Relaxed structures from a DFT study of C on Al's site in GaAl7N8 (Cm)

They can include metastable forms and reference structures, such as a clean host or a free molecule. Learned potentials proposed many of the starting structures, and made any amorphous part.

A periodic cell (Al27CGa4N32, charge -2, atomic moments summing to 0.6 μB), relaxed in r2SCAN with forces of up to 0.51 eV/Å left:
64
Lattice="-5.0094 -6.2314 -5.3961 5.0094 -6.2314 5.3961 -5.0098 -6.2314 5.3975" pbc="T T T"
Al -4.995 -7.779 -2.685
N -4.418 -9.377 -1.871
Al -2.53 -9.317 -1.864
Al -2.582 -6.206 -1.802
Al -2.442 -3.08 -1.758
N -4.382 -6.396 -1.708
N -1.998 -9.292 -0.09
Ga -0.053 -12.478 0.029
N -6.955 -12.418 0.021
N -6.997 -9.347 0.018
Ga -5.03 -9.326 -0.026
Al -4.975 -6.212 -0.019
N -1.924 -6.201 -0.004
N -1.822 -3.107 0.046
Al -0.095 -9.294 0.087
Al -2.553 -10.867 0.794
N -4.424 -10.923 0.895
N -4.412 -7.754 0.944
Al -2.532 -7.761 0.877
N 0.653 -7.76 0.875
Al -2.49 -4.648 0.904
N 0.644 -4.629 0.921
N 0.634 -1.587 0.921
Al -7.601 -10.881 0.987
N 0.463 -10.893 1.016
C -0.484 -10.204 1.946
N -1.76 -10.818 2.513
Al -0.036 -8.033 2.623
N -6.889 -13.986 2.688
Al -4.988 -13.974 2.744
N -1.896 -14.028 2.682
N -6.889 -10.888 2.725
Al -5.002 -10.893 2.684
Al -4.981 -7.764 2.713
N -1.942 -7.76 2.684
Al -0.016 -4.695 2.687
N -1.918 -4.647 2.704
N -4.283 -12.398 3.54
Al -2.323 -12.407 3.53
N -4.442 -15.558 3.645
Al -2.535 -15.56 3.607
N -4.383 -9.345 3.593
Al -2.471 -9.329 3.554
Al 2.425 -6.261 3.553
N -4.383 -6.208 3.598
Al -2.483 -6.207 3.601
N 0.534 -6.233 3.56
N 0.836 -9.05 3.817
Ga -4.973 -12.425 5.37
N -1.873 -12.43 5.376
Al -4.958 -9.342 5.41
N -1.947 -9.335 5.375
Ga 0.026 -9.335 5.411
Al -0.015 -6.238 5.366
N 3.008 -6.233 5.358
Al -2.486 -13.983 6.288
Al -2.482 -10.9 6.289
Al -2.488 -7.763 6.298
Al 2.476 -7.794 6.285
N 0.626 -10.93 6.361
N 0.591 -7.715 6.382
N -1.845 -13.995 8.071
N -1.908 -10.904 8.088
Al -0.007 -10.888 8.131

A periodic cell (Al27CGa4N32, charge -2, atomic moments summing to 0.6 μB), relaxed in r2SCAN with forces of up to 0.45 eV/Å left:
64
Lattice="-5.0094 -6.2314 -5.3961 5.0094 -6.2314 5.3961 -5.0098 -6.2314 5.3975" pbc="T T T"
Ga -5.033 -6.284 -5.325
Al -5.049 -7.65 -2.798
N -4.407 -9.26 -1.875
N -4.274 -6.11 -1.893
Al -2.507 -9.319 -1.791
Al -2.389 -6.166 -1.821
Al -2.475 -3.103 -1.802
N -6.915 -12.472 0.014
N -1.894 -9.36 0.026
N -6.999 -9.348 0.018
Ga -5.04 -9.307 -0.041
Ga -0.017 -6.261 0.032
N -1.968 -6.227 0.022
N -1.896 -3.115 0.038
Al -0.008 -3.128 -0.009
Al 0.018 -9.423 0.149
N -4.46 -10.91 0.81
Al -2.561 -10.91 0.902
Al -2.504 -7.793 0.918
N -4.398 -7.71 0.88
Al -2.512 -4.658 0.92
N 0.619 -4.655 0.913
N 0.666 -1.666 0.881
Al -7.428 -10.919 0.999
N 0.617 -7.832 0.956
N 0.68 -10.995 1.134
C 0.024 -11.815 2.273
N -6.894 -14.018 2.71
N -1.943 -14.043 2.72
N -6.743 -10.868 2.733
Al -4.731 -10.879 2.704
N -2.53 -10.859 2.704
N -1.905 -7.767 2.71
Al 0.015 -7.794 2.744
Al -5.02 -7.736 2.691
N -1.904 -4.655 2.716
Al 0 -4.619 2.698
Al -5.01 -14.05 2.753
Al -2.535 -15.583 3.619
N -4.434 -12.536 3.626
Al -2.521 -12.446 3.569
Al -2.553 -9.308 3.607
N -4.467 -9.23 3.629
N -4.391 -6.203 3.582
Al -2.498 -6.216 3.614
N 0.574 -6.171 3.583
Al 2.471 -6.223 3.585
N -4.436 -15.624 3.687
N 0.725 -9.164 3.654
Al 0.039 -12.387 5.318
Ga 0.022 -9.334 5.345
N -1.875 -12.45 5.367
N -1.937 -9.347 5.393
Al -0.008 -6.235 5.388
N 3.027 -6.237 5.383
Al -2.5 -14 6.301
Al -2.492 -10.898 6.282
N 0.608 -10.915 6.345
Al -2.48 -7.806 6.307
Al 2.476 -7.794 6.312
N 0.594 -7.739 6.373
N -1.886 -13.969 8.074
N -1.919 -10.888 8.097
Al -0.017 -10.902 8.123

A periodic cell (Al27CGa4N32, charge -2, atomic moments summing to 0.6 μB), relaxed in r2SCAN with forces of up to 0.45 eV/Å left:
64
Lattice="-5.0094 -6.2314 -5.3961 5.0094 -6.2314 5.3961 -5.0098 -6.2314 5.3975" pbc="T T T"
Al -5.001 -7.753 -2.649
N -4.427 -9.382 -1.862
Al -2.553 -9.309 -1.822
Al -2.503 -6.205 -1.78
Al -2.354 -3.161 -1.825
N -4.325 -6.413 -1.66
N -2.008 -9.234 -0.05
Al -5.004 -12.448 0.004
N -6.951 -9.336 0.028
Ga -4.975 -9.347 0.011
Al -0.124 -9.238 -0.037
Al -4.996 -6.259 0
N -1.93 -3.099 0.032
Al -0.02 -3.068 0.041
N -6.947 -12.395 0.07
Ga -0.056 -12.414 0.086
N -1.954 -6.2 0.055
N -4.351 -10.94 0.851
N 0.594 -7.778 0.886
Al -2.551 -7.745 0.929
Al -2.52 -4.656 0.926
N 0.609 -4.616 0.919
Al -2.318 -10.855 0.958
N -4.424 -7.757 1.006
N 0.615 -1.546 0.955
N -0.085 -10.733 1.074
Al -7.324 -10.828 1.16
C 0.932 -10.421 2.018
Al -0.003 -7.824 2.645
N -6.898 -14.017 2.688
Al -5.018 -14.045 2.67
N -1.905 -14.031 2.705
Al -4.628 -10.91 2.742
N -1.898 -7.762 2.735
N -1.916 -4.661 2.722
Al -0.02 -4.69 2.695
N -2.444 -10.87 2.782
Al -5.028 -7.739 2.761
N -6.574 -10.936 2.86
N 0.746 -9.486 3.226
N -4.428 -15.588 3.608
Al -2.514 -15.571 3.631
N -4.365 -12.591 3.596
Al -2.477 -12.472 3.624
Al -2.563 -9.295 3.63
N 0.561 -6.273 3.576
N -4.401 -6.174 3.624
Al 2.466 -6.228 3.602
N -4.446 -9.22 3.689
Al -2.504 -6.193 3.651
Ga 0.007 -9.454 5.241
N -1.903 -12.462 5.434
Ga -5.036 -12.432 5.368
N -1.945 -9.324 5.402
N 3.011 -6.246 5.383
N 0.584 -7.813 6.244
Al -2.522 -14.017 6.317
Al -2.503 -10.898 6.296
N 0.6 -10.946 6.331
Al -2.5 -7.757 6.322
Al 2.477 -7.779 6.31
N -1.906 -13.993 8.11
N -1.925 -10.896 8.108
Al -0.023 -10.889 8.109

A periodic cell (Al27CGa4N32, charge -2, net moment 1 μB), relaxed in HSE06:
64
Lattice="-5.0094 -6.2314 -5.3961 5.0094 -6.2314 5.3961 -5.0098 -6.2314 5.3975" pbc="T T T"
Al -4.996 -7.777 -2.63
N -4.404 -9.397 -1.833
Al -2.515 -9.342 -1.789
Al -2.527 -6.233 -1.786
Al -2.376 -3.168 -1.811
N -4.335 -6.415 -1.667
N -6.932 -12.465 0.029
N -1.949 -12.439 0.041
N -6.96 -9.324 0.034
Ga -5.018 -9.324 0.003
N -1.944 -9.328 0.009
Al -4.982 -6.244 -0.001
N -1.955 -6.217 0.048
Ga -0.023 -6.19 -0.008
N -1.923 -3.108 0.039
Al -0.019 -3.077 0.052
Ga 0.007 -12.38 0.16
Al -0.031 -9.289 0.17
N -4.465 -10.953 0.828
Al -2.563 -10.878 0.927
Al -2.536 -7.778 0.932
N 0.668 -7.699 0.889
Al -2.519 -4.668 0.938
N 0.612 -4.61 0.934
Al -7.4 -10.897 1.002
N -4.418 -7.764 1.007
N 0.609 -1.567 0.968
N 0.73 -10.779 1.116
C 0.048 -9.99 2.199
Al -0.036 -7.904 2.608
Al -5.026 -14.07 2.715
N -6.905 -14.048 2.697
N -1.912 -14.04 2.727
Al -4.742 -10.925 2.72
N -2.516 -10.911 2.73
N -1.939 -7.765 2.733
N -1.913 -4.667 2.736
Al -0.006 -4.709 2.716
N -6.755 -10.942 2.75
Al -5.019 -7.743 2.778
N 0.747 -9.449 3.431
Al -2.539 -15.577 3.641
N -4.429 -12.568 3.598
Al -2.518 -12.477 3.622
Al -2.568 -9.335 3.597
N 0.569 -6.299 3.578
Al -2.511 -6.218 3.636
Al 2.475 -6.242 3.62
N -4.442 -15.595 3.676
N -4.48 -9.265 3.681
N -4.408 -6.181 3.671
Ga 0.015 -9.424 5.298
N -1.885 -12.444 5.416
N -1.937 -9.346 5.384
Al -0.019 -6.269 5.375
Al -2.481 -13.979 6.322
Al -2.499 -10.902 6.304
Al -2.504 -7.793 6.32
N 0.599 -7.812 6.286
Al 2.495 -7.784 6.332
N 0.6 -10.939 6.363
N -1.892 -14.001 8.126
N -1.921 -10.915 8.116
Al -0.018 -10.893 8.154

A periodic cell (Al27CGa4N32, charge -3), relaxed in HSE06 with forces of up to 0.11 eV/Å left:
64
Lattice="-5.0094 -6.2314 -5.3961 5.0094 -6.2314 5.3961 -5.0098 -6.2314 5.3975" pbc="T T T"
Al -4.996 -7.753 -2.655
N -4.401 -9.364 -1.862
Al -2.529 -9.303 -1.808
Al -2.538 -6.194 -1.784
Al -2.503 -3.13 -1.782
N -4.344 -6.392 -1.676
N -6.875 -12.476 0.027
Al -4.941 -12.474 0.013
N -6.859 -9.291 -0.011
Ga -4.921 -9.306 -0.008
N -1.994 -9.198 -0.037
Al -4.997 -6.223 -0.004
N -1.963 -6.18 0.046
Ga -0.034 -6.205 0.026
Al -0.01 -3.159 0.034
Ga -0.136 -0.262 0.018
Al -0.072 -9.252 0.086
N -1.901 -3.13 0.058
C -0.077 -11.069 0.937
N -4.395 -10.921 0.868
Al -2.261 -10.872 0.906
Al -2.542 -7.725 0.936
Al -2.537 -4.656 0.943
N 0.618 -4.652 0.948
Al -7.194 -10.87 0.983
N -4.409 -7.733 0.992
N 0.589 -7.737 0.959
N 0.645 -1.704 0.968
N -6.903 -14.002 2.707
N -1.906 -14.028 2.709
Al -4.74 -10.905 2.725
N -2.323 -10.89 2.732
Al -5.029 -7.784 2.733
N -1.912 -7.767 2.731
Al 0.003 -7.804 2.749
N -1.933 -4.66 2.739
Al -0.027 -4.661 2.712
Al -5.027 -14.021 2.757
N -6.74 -10.901 2.788
Al -2.514 -15.559 3.64
N -4.389 -12.524 3.635
Al -2.474 -12.453 3.614
Al -2.511 -9.337 3.618
Al 2.432 -6.256 3.572
N -4.406 -6.241 3.62
Al -2.501 -6.225 3.649
N 0.548 -6.192 3.583
N -4.431 -15.575 3.669
N -4.43 -9.279 3.669
N 0.71 -9.152 3.698
N 2.916 -6.331 5.346
N -1.907 -12.458 5.433
Ga 0 -9.361 5.382
N -1.951 -9.35 5.427
Al -2.518 -14.027 6.312
Al -2.497 -10.907 6.322
Al -2.482 -7.789 6.327
Al 2.438 -7.824 6.328
N -3.958 -16.69 6.438
N 0.587 -10.932 6.386
N 0.572 -7.769 6.396
N -1.899 -14.013 8.09
N -1.914 -10.901 8.134
Al -0.014 -10.904 8.17

A periodic cell (Al27CGa4N32, charge -3, net moment 2 μB), relaxed in HSE06 with forces of up to 0.14 eV/Å left:
64
Lattice="-5.0094 -6.2314 -5.3961 5.0094 -6.2314 5.3961 -5.0098 -6.2314 5.3975" pbc="T T T"
Al -4.995 -7.717 -2.666
N -4.394 -9.35 -1.877
Al -2.519 -9.316 -1.797
Al -2.522 -6.193 -1.78
Al -2.495 -3.141 -1.789
N -4.329 -6.382 -1.666
N -6.88 -12.455 0.029
N -6.856 -9.287 -0.01
Ga -4.92 -9.307 -0.017
N -1.949 -9.256 -0.017
Al -0.026 -9.301 0.024
Al -4.986 -6.226 -0.003
Ga -0.025 -6.221 0.04
Al -0.017 -3.119 0.042
N -1.952 -6.199 0.057
N -1.902 -3.134 0.058
N -4.393 -10.924 0.85
Al -2.299 -10.911 0.942
Al -2.517 -7.754 0.937
N 0.61 -7.788 0.946
Al -2.527 -4.661 0.94
N 0.624 -4.635 0.938
N 0.622 -1.61 0.941
Al -7.199 -10.849 1.001
N -4.387 -7.742 0.986
C -0.137 -11.075 1.081
N -6.911 -14.012 2.713
Al -5.036 -14.028 2.749
N -1.905 -14.018 2.709
Al -4.673 -10.901 2.736
Al -5.029 -7.783 2.723
N -1.904 -7.776 2.733
Al 0.009 -7.821 2.739
N -1.924 -4.658 2.735
Al -0.023 -4.655 2.702
N -6.707 -10.908 2.798
N -2.485 -10.886 2.765
N -4.411 -15.588 3.636
Al -2.499 -15.56 3.633
Al -2.494 -12.467 3.632
Al -2.538 -9.316 3.638
Al 2.42 -6.26 3.566
N -4.388 -6.231 3.581
Al -2.486 -6.221 3.643
N 0.542 -6.194 3.566
N -4.402 -12.556 3.651
N -4.445 -9.246 3.687
N 0.714 -9.154 3.704
Ga 4.84 -6.398 5.338
N 2.895 -6.338 5.343
N -1.9 -12.453 5.434
Ga 0 -9.356 5.385
N -1.96 -9.332 5.436
Al 0.059 -6.241 5.399
Al -2.498 -14.021 6.312
Al -2.491 -10.9 6.319
Al -2.494 -7.762 6.328
Al 2.439 -7.835 6.326
N 0.596 -10.934 6.375
N 0.573 -7.761 6.395
N -3.968 -16.755 6.473
N -1.898 -14.009 8.088
N -1.917 -10.908 8.131
Al -0.016 -10.904 8.147

A periodic cell (Al27CGa4N32, charge -3), relaxed in HSE06 with forces of up to 0.33 eV/Å left:
64
Lattice="-5.0094 -6.2314 -5.3961 5.0094 -6.2314 5.3961 -5.0098 -6.2314 5.3975" pbc="T T T"
Al -4.991 -7.75 -2.656
N -4.4 -9.361 -1.861
Al -2.528 -9.304 -1.808
Al -2.532 -6.187 -1.788
Al -2.495 -3.134 -1.785
N -4.343 -6.386 -1.678
N -6.876 -12.474 0.027
N -6.858 -9.29 -0.016
Ga -4.924 -9.306 -0.009
N -1.985 -9.206 -0.036
Al -4.995 -6.226 -0.003
N -1.962 -6.185 0.045
Ga -0.035 -6.207 0.03
Al -0.011 -3.156 0.036
Ga -0.138 -0.254 0.026
Al -0.065 -9.255 0.081
N -1.9 -3.13 0.06
N -4.397 -10.921 0.854
Al -2.265 -10.875 0.913
Al -2.538 -7.73 0.935
Al -2.533 -4.659 0.942
N 0.622 -4.651 0.945
C -0.101 -11.078 0.981
Al -7.194 -10.867 0.981
N -4.404 -7.736 0.992
N 0.591 -7.746 0.959
N 0.647 -1.698 0.966
N -6.906 -14.003 2.709
N -1.902 -14.026 2.708
Al -4.674 -10.903 2.723
N -2.409 -10.888 2.742
Al -5.031 -7.78 2.735
N -1.91 -7.764 2.73
Al 0.005 -7.806 2.748
N -1.929 -4.658 2.738
Al -0.023 -4.661 2.711
Al -5.032 -14.022 2.753
N -6.734 -10.9 2.781
Al -2.516 -15.559 3.638
N -4.392 -12.539 3.644
Al -2.481 -12.463 3.624
Al -2.517 -9.321 3.628
Al 2.433 -6.258 3.575
N -4.407 -6.234 3.624
Al -2.501 -6.22 3.65
N 0.55 -6.195 3.577
N -4.431 -15.573 3.662
N -4.431 -9.264 3.678
N 0.711 -9.159 3.694
N 2.915 -6.333 5.348
N -1.905 -12.455 5.434
Ga 0.005 -9.36 5.38
N -1.947 -9.347 5.427
Al 0.065 -6.242 5.402
Al -2.515 -14.028 6.312
Al -2.493 -10.903 6.324
Al -2.479 -7.787 6.329
Al 2.435 -7.827 6.329
N -3.968 -16.704 6.406
N 0.592 -10.934 6.382
N 0.572 -7.765 6.393
N -1.9 -14.012 8.088
N -1.915 -10.904 8.136
Al -0.015 -10.9 8.167

A periodic cell (Al27CGa4N32, charge -2, net moment 1 μB), relaxed in DD-RSH-CAM with forces of up to 0.11 eV/Å left:
64
Lattice="-5.0094 -6.2314 -5.3961 5.0094 -6.2314 5.3961 -5.0098 -6.2314 5.3975" pbc="T T T"
Al -4.994 -7.781 -2.629
N -4.402 -9.399 -1.835
Al -2.514 -9.343 -1.789
Al -2.526 -6.237 -1.782
Al -2.376 -3.166 -1.812
N -4.328 -6.434 -1.656
N -6.932 -12.465 0.029
N -1.951 -12.438 0.042
N -6.959 -9.323 0.032
Ga -5.016 -9.325 0.003
N -1.946 -9.328 0.01
Al -4.982 -6.249 0.002
Ga -0.021 -6.192 -0.006
N -1.923 -3.107 0.039
N -1.954 -6.218 0.051
Al -0.018 -3.077 0.053
Ga 0.009 -12.38 0.16
Al -0.032 -9.288 0.169
N -4.467 -10.955 0.831
Al -2.57 -10.879 0.929
Al -2.538 -7.778 0.934
N 0.668 -7.703 0.891
Al -2.518 -4.669 0.937
N 0.613 -4.609 0.934
Al -7.401 -10.895 1.001
N -4.418 -7.765 1.01
N 0.61 -1.568 0.97
N 0.733 -10.771 1.11
C 0.053 -9.991 2.2
Al -0.035 -7.902 2.607
Al -5.027 -14.068 2.714
N -6.904 -14.05 2.696
N -1.913 -14.038 2.727
Al -4.745 -10.926 2.72
N -2.528 -10.909 2.731
N -1.939 -7.767 2.734
N -1.913 -4.667 2.735
Al -0.005 -4.708 2.715
N -6.761 -10.941 2.75
Al -5.019 -7.743 2.779
N 0.751 -9.44 3.426
Al -2.538 -15.576 3.64
N -4.432 -12.567 3.596
Al -2.524 -12.474 3.619
Al -2.574 -9.335 3.598
N 0.57 -6.296 3.578
Al -2.509 -6.218 3.635
Al 2.476 -6.241 3.62
N -4.441 -15.594 3.672
N -4.483 -9.265 3.682
N -4.406 -6.18 3.668
Ga 0.016 -9.424 5.298
N -1.888 -12.444 5.415
N -1.939 -9.346 5.383
Al -0.019 -6.268 5.374
Al -2.482 -13.98 6.321
Al -2.499 -10.902 6.303
Al -2.503 -7.793 6.321
N 0.599 -7.809 6.286
Al 2.494 -7.784 6.332
N 0.602 -10.941 6.36
N -1.89 -13.999 8.125
N -1.918 -10.915 8.115
Al -0.016 -10.893 8.152

A periodic cell (Al27CGa4N32, charge -3), relaxed in DD-RSH-CAM with forces of up to 0.29 eV/Å left:
64
Lattice="-5.0094 -6.2314 -5.3961 5.0094 -6.2314 5.3961 -5.0098 -6.2314 5.3975" pbc="T T T"
Al -4.995 -7.759 -2.652
N -4.399 -9.368 -1.863
Al -2.528 -9.303 -1.808
Al -2.535 -6.199 -1.78
Al -2.501 -3.126 -1.78
N -4.334 -6.415 -1.663
N -6.878 -12.477 0.027
Al -4.944 -12.472 0.014
N -6.859 -9.289 -0.01
Ga -4.921 -9.307 -0.009
N -1.994 -9.198 -0.037
Al -4.996 -6.228 0
N -1.962 -6.18 0.05
Ga -0.031 -6.205 0.028
Al -0.01 -3.16 0.037
Ga -0.134 -0.267 0.012
Al -0.07 -9.249 0.083
N -1.9 -3.13 0.062
C -0.068 -11.067 0.93
N -4.402 -10.923 0.87
Al -2.262 -10.872 0.909
Al -2.542 -7.726 0.936
Al -2.536 -4.657 0.944
N 0.619 -4.65 0.95
Al -7.198 -10.868 0.98
N -4.407 -7.736 0.996
N 0.59 -7.738 0.96
N 0.643 -1.706 0.969
N -6.901 -14.005 2.706
N -1.906 -14.027 2.71
Al -4.745 -10.905 2.724
N -2.337 -10.889 2.732
Al -5.028 -7.785 2.731
N -1.912 -7.769 2.732
N -1.931 -4.659 2.74
Al -0.024 -4.662 2.713
Al -5.026 -14.018 2.754
N -6.748 -10.901 2.786
Al 0.005 -7.8 2.75
Al -2.514 -15.558 3.641
N -4.393 -12.523 3.634
Al -2.48 -12.451 3.613
Al -2.518 -9.339 3.618
Al 2.431 -6.256 3.574
N -4.405 -6.243 3.614
Al -2.501 -6.226 3.647
N 0.549 -6.189 3.584
N -4.431 -15.572 3.663
N -4.436 -9.28 3.671
N 0.719 -9.133 3.705
N 2.918 -6.331 5.346
N -1.907 -12.457 5.431
N -1.953 -9.35 5.426
Ga 0.002 -9.357 5.384
Al -2.517 -14.025 6.313
Al -2.497 -10.907 6.322
Al -2.484 -7.791 6.327
Al 2.438 -7.822 6.329
N -3.956 -16.684 6.422
N 0.589 -10.934 6.385
N 0.574 -7.764 6.397
N -1.897 -14.01 8.09
N -1.912 -10.902 8.133
Al -0.013 -10.904 8.168

A periodic cell (Al27CGa4N32, charge -3, net moment 2 μB), relaxed in DD-RSH-CAM with forces of up to 0.22 eV/Å left:
64
Lattice="-5.0094 -6.2314 -5.3961 5.0094 -6.2314 5.3961 -5.0098 -6.2314 5.3975" pbc="T T T"
Al -4.992 -7.725 -2.664
N -4.394 -9.354 -1.876
Al -2.521 -9.316 -1.803
Al -2.517 -6.196 -1.776
Al -2.49 -3.138 -1.784
N -4.318 -6.407 -1.654
N -6.881 -12.459 0.029
N -6.858 -9.284 -0.01
Ga -4.922 -9.309 -0.018
N -1.953 -9.255 -0.021
Al -0.028 -9.293 0.021
Al -4.982 -6.231 0
Ga -0.023 -6.221 0.038
Al -0.014 -3.121 0.044
N -1.95 -6.201 0.062
N -1.901 -3.132 0.067
N -4.4 -10.925 0.851
Al -2.299 -10.912 0.945
Al -2.522 -7.755 0.938
N 0.607 -7.785 0.948
Al -2.529 -4.665 0.94
N 0.62 -4.636 0.941
N 0.618 -1.613 0.941
Al -7.204 -10.848 0.997
N -4.39 -7.747 0.988
C -0.132 -11.07 1.076
N -6.906 -14.013 2.709
Al -5.033 -14.024 2.745
N -1.903 -14.018 2.713
Al -4.671 -10.905 2.735
Al -5.025 -7.782 2.721
N -1.903 -7.776 2.733
Al 0.011 -7.822 2.741
N -1.92 -4.657 2.734
Al -0.019 -4.655 2.705
N -6.714 -10.907 2.792
N -2.493 -10.883 2.765
N -4.415 -15.585 3.633
Al -2.502 -15.56 3.634
N -4.403 -12.555 3.65
Al -2.501 -12.463 3.631
Al -2.544 -9.316 3.638
Al 2.421 -6.26 3.567
N -4.388 -6.234 3.579
Al -2.488 -6.221 3.641
N 0.543 -6.194 3.567
N -4.45 -9.247 3.687
N 0.728 -9.138 3.71
Ga 4.844 -6.398 5.336
N 2.899 -6.338 5.342
N -1.899 -12.453 5.435
Ga 0.002 -9.352 5.383
N -1.96 -9.333 5.435
Al 0.059 -6.24 5.4
Al -2.501 -14.02 6.314
Al -2.496 -10.898 6.318
Al -2.499 -7.766 6.328
Al 2.437 -7.829 6.33
N 0.594 -10.933 6.372
N 0.572 -7.76 6.393
N -3.968 -16.748 6.457
N -1.894 -14.008 8.088
N -1.912 -10.908 8.128
Al -0.011 -10.907 8.145

A periodic cell (Al27CGa4N32, charge -3), relaxed in DD-RSH-CAM with forces of up to 0.19 eV/Å left:
64
Lattice="-5.0094 -6.2314 -5.3961 5.0094 -6.2314 5.3961 -5.0098 -6.2314 5.3975" pbc="T T T"
Al -4.993 -7.76 -2.653
N -4.398 -9.366 -1.863
Al -2.528 -9.302 -1.807
Al -2.535 -6.193 -1.783
Al -2.497 -3.132 -1.783
N -4.34 -6.408 -1.667
N -6.877 -12.477 0.028
Al -4.945 -12.473 0.011
N -6.859 -9.283 -0.011
Ga -4.922 -9.306 -0.01
N -1.985 -9.203 -0.036
Al -4.992 -6.228 0.002
N -1.962 -6.182 0.049
Ga -0.033 -6.204 0.028
Al -0.012 -3.16 0.038
Ga -0.131 -0.269 0.021
Al -0.064 -9.245 0.084
N -1.902 -3.131 0.063
N -4.403 -10.922 0.856
Al -2.255 -10.874 0.912
Al -2.539 -7.728 0.936
Al -2.536 -4.659 0.945
N 0.619 -4.65 0.949
C -0.084 -11.08 0.962
Al -7.198 -10.866 0.976
N -4.404 -7.737 0.995
N 0.592 -7.736 0.962
N 0.647 -1.709 0.97
N -6.902 -14.005 2.707
N -1.905 -14.024 2.711
Al -4.681 -10.905 2.719
N -2.408 -10.886 2.736
Al -5.029 -7.78 2.733
N -1.911 -7.768 2.733
Al 0.006 -7.801 2.75
N -1.932 -4.66 2.742
Al -0.025 -4.662 2.713
Al -5.028 -14.022 2.752
N -6.752 -10.901 2.779
Al -2.516 -15.558 3.64
N -4.395 -12.534 3.638
Al -2.486 -12.458 3.621
Al -2.524 -9.326 3.627
Al 2.435 -6.256 3.578
N -4.406 -6.237 3.618
Al -2.503 -6.225 3.65
N 0.551 -6.191 3.582
N -4.432 -15.572 3.661
N -4.438 -9.269 3.676
N 0.716 -9.143 3.698
N 2.923 -6.331 5.348
N -1.903 -12.455 5.432
N -1.948 -9.35 5.427
Ga 0.007 -9.358 5.381
Al -2.515 -14.023 6.316
Al -2.497 -10.906 6.323
Al -2.481 -7.792 6.328
Al 2.439 -7.822 6.328
N -3.969 -16.692 6.378
N 0.59 -10.933 6.383
N 0.576 -7.764 6.394
N -1.897 -14.01 8.091
N -1.914 -10.901 8.134
Al -0.013 -10.902 8.167
